Simulation summary

We ran r²SCAN with HSE06 band edges on a V(Cd) center in cubic CdS (F-43m) (defect formation energy minimized over growth conditions) (remark: further charges may be stable) and found that its formation energy with the Fermi level at midgap is 2.30 eV. When a F(O) center in rhombohedral Y6TeO12 (R-3) (Wyckoff position 18f (0.03, 0.22, 0.4), at the chemical potential limit most favorable to the defect) is calculated with r²SCAN with HSE06 band edges, the formation energy with the Fermi level at midgap is 0.11 eV. When a Ni(Zn) center in monoclinic CaZn3O4 (Cm) (Wyckoff site 2a, (x, y, z) = (0.24, 0, 0.89), atomic chemical potentials minimizing the defect formation energy) is calculated with r²SCAN with HSE06 band edges (remark: further charges may be stable), the formation energy with the Fermi level at midgap is 0.60 eV. We ran r²SCAN with HSE06 band edges on a K-on-Rb substitution in RbOH·H<sub>2</sub>O (No. 36) (in the growth that favours it most) and found that its formation energy with the Fermi level at midgap is 0.04 eV. We ran r²SCAN with HSE06 band edges on a C(P) center in orthorhombic CdAsP (I212121) (defect formation energy minimized over growth conditions) and found that its formation energy with the Fermi level at midgap is 3.02 eV. When a Be(Zn) center in orthorhombic Zn2BeO3 (Imm2) (defect formation energy minimized over growth conditions) is calculated with r²SCAN with HSE06 band edges, the formation energy with the Fermi level at midgap is 0.35 eV. When O vacancy in AlTaO4 (C2/m) (site 4i at 0.14 0 0.03, in the growth that favours it most) is calculated with r²SCAN with HSE06 band edges (remark: further charges may be stable), the formation energy with the Fermi level at midgap is 0.43 eV. When interstitial H in zircon-type LuVO4 (I41/amd) (in the growth that favours it most) is calculated with r²SCAN with HSE06 band edges, the formation energy with the Fermi level at midgap is 0.20 eV. When a B(As) center in cristobalite-type BAsO4 (defect formation energy minimized over growth conditions) is calculated with r²SCAN with HSE06 band edges (remark: further charges may be stable), the formation energy with the Fermi level at midgap is 2.94 eV. We ran r²SCAN with HSE06 band edges on a Cl(O) center in monoclinic La2SiO5 (C2/c) (site 4e, (x, y, z) = (0, 0.25, 0.25), μ limit with the lowest defect E_form) (remark: further charges may be stable) and found that its formation energy with the Fermi level at midgap is 0.46 eV. When a P(Si) center in monoclinic ordered SiSe1.5S0.5 (Cm) (defect formation energy minimized over growth conditions) is calculated with r²SCAN+rVV10 with HSE06 band edges, the formation energy with the Fermi level at midgap is 1.01 eV. We ran r²SCAN with HSE06 band edges on a H(i) center in sellaite (MgF2) (defect formation energy minimized over growth conditions) (remark: further charges may be stable) and found that its formation energy with the Fermi level at midgap is 1.89 eV. When a Li(Mg) center in tetragonal MgCd2ZnSe4 (I-4) (defect formation energy minimized over growth conditions) is calculated with r²SCAN+rVV10 with HSE06 band edges (remark: further charges may be stable), the formation energy with the Fermi level at midgap is 0.28 eV. We ran r²SCAN with HSE06 band edges on interstitial H in Ca3(PO4)2 (R-3m) (in the growth that favours it most) and found that its formation energy with the Fermi level at midgap is 1.92 eV. When a V(Ge) center in monoclinic Sc2GeTe4 (C2/m) (defect formation energy minimized over growth conditions) is calculated with r²SCAN+rVV10 with HSE06 band edges, the formation energy with the Fermi level at midgap is -0.40 eV. We ran r²SCAN+rVV10 with HSE06 band edges on Ca on Sr's site in SrCa2BiN (P4/mmm) (in the growth that favours it most) and found that its formation energy with the Fermi level at midgap is -0.04 eV.